Calculated properties

Q: What does r2SCAN+rVV10 give for the (001) surface of PdNi2P in Cmcm (13.0 Å film)?
A: The electron work function is 4.2 eV.